Simulation summary

PBE run on monoclinic Ge3N2P2 (Pm), +2% biaxial strain in the (001) plane, other dimensions held (remark: doubtful) finished: energy relative to the unstrained cell = 8.037 meV/atom